{"formula": "N2O adsorbed on aminated monoclinic HfO2 (001) with surface densities of 3.8 bridging NH2 and 3.8 bridging OH per nm²", "case": "molecular adsorption, coverage 0.95 nm⁻²", "xc": "r²SCAN+rVV10", "remark": "the surface is metastable, as it has a lower form", "Bader net charge on the adsorbed molecule or its fragments [e]": -0.02, "vacuum level shift ΔE_vac due to adsorption [eV]": -0.12}
{"formula": "As2Se3 with an amorphous structure", "case": "reaction Se-Se + HCl → Se-Cl + H-Se of one molecule with one Se-Se bond, at one typical 2.33 Å bond, attacked Se bonded to 1 Se and 1 As, leaving Se bonded to 1 Se and 1 As at 108° to the bond", "xc": "PBE0-D3(BJ) on r²SCAN+rVV10 geometries", "remark": "a learned potential made the glass", "computed zone-center band gap of the bare supercell before adding the molecule [eV]": 2.53, "computed reactant-state energy gap of the cell at the Gamma point (molecule alongside) [eV]": 2.54, "computed band gap E_g of the simulation cell (Γ point, product) [eV]": 2.52}
{"formula": "rock salt Al0.67Sc0.33N with Mg on 4.17% of the cation sites and Si on 4.17% of the cation sites", "case": "stress-free, one quasi-random Al28Sc16Si2Mg2N48 cell", "xc": "GGA-PBEsol", "remark": "not checked against measurements", "cell length a [Å]": 4.215}
{"formula": "V_O + SH complex near the a-Al2O3/a-InGaZnO4 interface", "case": "z = 0.6 Å into amorphous Al2O3, with z = 0 at interface 1", "xc": "r2SCAN meta-GGA", "remark": "one site in one model; shallow levels aren't counted; the passivant doesn't stay bonded at the defect; the defect moves or rebonds away from this site; includes a wider rearrangement of the stack; a more oxidized form may be more stable; its depth differs with its charge", "lowest-formation-energy charge state with the Fermi level at the valence band edge of amorphous InGaZnO4 [e]": 5}
{"formula": "a single W adatom on Cu(100) with a quarter monolayer of C", "xc": "GGA-PBEsol", "remark": "the same calculation in r2SCAN+rVV10 missed its lab check on metal adatoms; a lower site may have been missed; the adatom is metastable, as it's lower once it enters or rearranges the surface; functionals disagree on its spin; the added element's arrangement is assumed", "adatom adsorption energy, E_ads = E(slab+atom) − E(slab) − E(atom) [eV]": -5.617}
{"formula": "van der Waals bilayer of MoSSe in AbA BcB registry with the S sides of its two S-Mo-Se layers facing each other", "case": "with +4% biaxial strain applied, stacking notation starts at the bottom, capitals mark anions", "xc": "DFT-LDA", "remark": "not checked against measurements; rough, as the gap is nearly or fully closed", "interlayer distance between facing atomic planes [Å]": 2.780, "out-of-plane potential difference (top minus bottom, in vacuum) [mV]": -113.1, "rigid-layer shear mode frequency [1/cm]": 23.5, "LB mode frequency (rigid-layer approximation) [1/cm]": 37.3, "splitting between the two highest valence bands at K [meV]": 120, "average electrostatic potential at the top-layer atoms relative to the bottom-layer atoms [mV]": -111.8}
{"formula": "intermediate in the aqueous cleavage of the Si-N bond of Si(CH3)(OH)2-NHSiH3 (a cluster model of SiCN) by OH⁻ with N(CH3)4⁺", "case": "3 further explicit waters, etchant at 1 mol/L, its parts already together, associative path; at this point: adduct", "xc": "B3LYP-D4/C-PCM", "Si–N_LG distance (LG: leaving group) [Å]": 1.752}
{"formula": "Sb at the Cu/TiN coincidence phase boundary with (111) planes facing each other and N-terminated TiN", "case": "solute replacing the most compressed Cu atom, one per 0.66 nm², 4:3 surface-cell coincidence, 30° rotation, strain on TiN -2.4% and -2.4%", "xc": "r2SCAN meta-GGA", "remark": "not checked against measurements; an idealized interface, with no sites tried inside the TiN", "ΔE_seg (bulk Cu substitutional reference, negative = exothermic segregation) [eV]": 0.56}
{"formula": "regular bond between Si and O near the interface of nitrided SiO2/Si(001)", "case": "0.9 Å into the amorphous SiO2 from interface 1, total charge 0, reaction: among the atoms of Si-O + HF, a step that breaks F-H and forms Si-F and O-H", "xc": "RPBE", "remark": "one path at one site in one model; a more direct path may be much lower; not checked against measurements", "E_TS − E_IS [eV]": 1.81, "activation energy for the reverse reaction, E_a,r [eV]": 0.55}
{"formula": "tungsten(322) surface", "sg": "Im-3m", "case": "non-reconstructed, misoriented from the (211) plane", "measured": "W (Im-3m): work function 4.6 eV (approximate mid-value of reported values)", "xc": "RPBE on rescaled PBEsol geometries", "remark": "not checked against measurements", "work function [eV]": 4.04}
{"formula": "dissociation of adsorbed MoO2Cl2 into adsorbed MoOCl2 and O on CO-precovered Mo(110) (7.1 CO per nm²)", "case": "lateral cell area: 1.12 nm²", "xc": "rev-vdW-DF2", "remark": "this method missed its lab check on clean surfaces' barriers; it may split as it lands", "activation energy from the adsorbed reactant [eV]": 0.42}
{"formula": "monoclinic ZrO2", "sg": "P21/c", "case": "C on O's site next to Ta on Zr's site, in its lowest form at each charge", "xc": "DD-r²SCAN", "remark": "not checked against measurements", "V_rel (q = -1, E_F = VBM) [Å3]": 3.1, "relaxation volume at charge -1, Fermi level at the bottom of the conduction band [Å3]": 2.8, "slope of defect formation energy vs. (001) biaxial tensile strain, charge state -1, Fermi level at VBM [meV/%]": -11, "dE_f/dε (uniaxial stress ∥ [100], tensile ε > 0, q = -1, E_F = E_VBM) [meV/%]": -57}
{"formula": "amorphous In-Ga-Zn-O (In:Ga:Zn = 1:1:2)", "case": "O atom (neighbours Zn at 1.95 Å (which has 4 O), Zn at 1.99 Å (5 O), Zn at 2.06 Å (5 O), In at 2.16 Å (6 O)), quenched structure 6, no defects, broadening of 1 eV, energy axis shifted so the ZnO peak matches experiment", "xc": "r²SCAN with a full core hole", "remark": "such values missed their lab check; a learned potential made the glass", "O K-edge absorption threshold (taken at a cross-section of 0.25 Mb) [eV]": 531.88, "centroid energy of the O K-edge absorption spectrum between 528 and 548 eV [eV]": 538.89, "location of the 1st of 4 maxima in the O K-edge absorption cross-section [eV]": 533.7, "energy of the 2nd of 4 peaks in the O K-edge XANES [eV]": 538.2, "position of the 3rd of 4 oxygen K-edge X-ray absorption peaks [eV]": 541.3, "position of the 4th of 4 absorption peaks at the O K edge [eV]": 543.1}
{"formula": "anatase TiO2", "sg": "I41/amd", "case": "Sc on Ti's site, charge 0, spin 1/2, about C2v symmetry, nucleus: O with 3 Ti at 1.92 to 2.00 Å, 2.69 Å from the atom with the most spin, mean of 4 alike", "xc": "HSE06 hybrid DFT", "remark": "a lower, rearranged state exists", "p-projected spin magnetization within the atom's PAW sphere [electrons]": 0.034}
{"formula": "vanadium trialuminide", "sg": "I4/mmm", "case": "D0₂₂, (001)[110] shear, other stress components relaxed", "xc": "r2SCAN meta-GGA", "remark": "not checked against measurements; run without spin, though a magnetic state lies lower at the highest stress; approximate; only a few wavevectors were tested", "Cauchy stress at the first lattice instability (soft-phonon type) [GPa]": 17.7, "critical engineering shear strain γ_c for the first lattice instability [%]": 19.1}
{"formula": "the reaction MoCl4* + Si* → MoCl3* + SiCl* on Si-terminated Mo5Si3(110)", "xc": "rev-vdW-DF2", "remark": "this method missed its lab check; a bond is so stretched that an adsorbate may be little more than its pieces; the barrier may be far too high, as the path may not begin at the reactant's lowest pose; the path may not begin at the reactant's pose", "E_a relative to separately adsorbed reactants [eV]": 0.79}
{"formula": "hydroxylated β-phase Ga2O3(010) surface, with terminal and bridging OH densities of 5.8 and 5.8 nm⁻²", "case": "reaction O-H* + SiH2Cl2 → O-SiH2Cl* + HCl (first ligand exchange), lateral cell size 1.37 nm²", "xc": "RPBE//r²SCAN+rVV10", "remark": "not checked against measurements; other bonds change too", "energy of the separated products relative to the separated reactants [eV]": 0.29, "ΔE_rxn from separated reactants to products still adsorbed on the surface [eV]": 0.51, "energy of desorption of the volatile reaction product [eV]": -0.21}
{"formula": "HfS2 (P-3m1) with 2.08% of the S sites occupied by N (6.2×10²⁰ cm⁻³)", "case": "layered crystal in bulk form, neutral dopant superlattice, r2SCAN+rVV10 cell parameters of the undoped host, SOC excluded", "xc": "LAK on r²SCAN+rVV10 geometries", "remark": "the same calculation in HSE06 missed its lab check", "computed band-gap change ΔE_g for jellium hole doping of the pure host to the same carrier concentration [eV]": 0.021, "optical mass m_opt with the acceptors replaced by host atoms and jellium at the same hole count [m₀]": 0.857, "unscreened plasma frequency ħω_p (undoped host, same hole density, compensating jellium) [eV]": 0.999}
{"formula": "indium gallium oxide (amorphous, 2 In per 1 Ga)", "case": "O atom (bonded to 3 In and 1 Ga at 2.10 to 2.29 Å), quenched structure 5, no defects", "xc": "LAK on r²SCAN geometries", "remark": "such values missed their lab check; a learned potential made the glass; the sign means little, as η is near 1", "¹⁷O quadrupolar coupling constant C_Q [MHz]": 1.74}
{"formula": "abstraction ZrF4(g) + GeH3(g) → ZrF3(g) + GeH3F(g)", "xc": "transition-state theory with Eckart tunneling on ωB97M-V//ωB97X-D3(BJ)", "remark": "not checked against measurements", "log₁₀ reaction probability per collision (100 °C, high-pressure limit)": -16.3, "log₁₀ reaction probability per collision (200 °C, high-pressure limit)": -13.3, "log₁₀ reaction probability per collision (300 °C, high-pressure limit)": -11.5, "log₁₀ reaction probability per collision (400 °C, high-pressure limit)": -10.3}
{"formula": "gallium zinc oxide (amorphous, 1 Ga per 2 Zn)", "case": "O atom (bonded to 1 Ga and 3 Zn; 2.63 Å from the defect) at an O vacancy holding one H (charge -1; as H on metal; the missing O was bonded to 2 Ga and 1 Zn; nearest metals Zn at 1.8 Å, Ga at 1.9 Å, Ga at 2.1 Å, Zn at 2.7 Å and Ga at 3.4 Å)", "xc": "LAK on r²SCAN geometries", "remark": "such values missed their lab check; a learned potential made the glass; metals trap two of the electrons, and in HSE06 such forms are almost never as stable as charge +1", "¹⁷O quadrupolar coupling constant C_Q [MHz]": -1.37}
{"formula": "amorphous In-Ga-Zn-O (In:Ga:Zn = 3:2:1)", "case": "In atom (bonded to 4 O; 3.92 Å from the defect) at an O vacancy (charge +2; the missing O was bonded to 1 In, 2 Ga and 1 Zn; nearest metals Zn at 2.4 Å, Ga at 2.5 Å, In at 2.8 Å, Ga at 2.9 Å and Ga at 3.5 Å)", "xc": "r2SCAN meta-GGA", "remark": "not checked against measurements; a learned potential made the glass; without the cell's charged background, about 0.2 eV higher per unit of positive charge; with the core hole its sign may differ", "In 1s XPS binding energy shift (initial-state approximation) referenced to the mean of all In sites in the defect-free film [eV]": 0.52, "In 1s BE shift (initial state only, same atom, defective minus pristine) [eV]": 0.09}
{"formula": "aqueous oxidation of the Si-Si bond of SiF3-SiH2BH3⁻ (a cluster model of boron-doped silicon) by H2O2", "case": "stepwise oxidation mechanism, 3 additional explicit waters, etchant concentration 1 mol/L", "xc": "ωB97M-V/SMD//B3LYP-D4", "remark": "this method missed its lab check", "Gibbs free energy barrier at 25 °C (largest rise from the reactants or any preceding minimum) [kJ/mol]": 91.2, "log10 of the per-bond transition state theory rate in s⁻¹ at 25 °C in 1 M etchant": -3.2, "Eyring log(k_2/M⁻¹ s⁻¹) per bond at 25 °C and infinite dilution": -3.2}
{"formula": "reaction Si(CH3)2(OSiH3)(CH2CH3) + H2O → Si(OH)(CH3)2(CH2CH3) + SiH3(OH) in aqueous solution", "case": "1 mol dm⁻³ in pure water, undissociated forms, no explicit solvent", "xc": "LC-ωPBE-D3(BJ)/SMD//B3LYP-D4", "remark": "checked against only a few measurements", "reaction free energy at 25 °C [kJ/mol]": 10.9}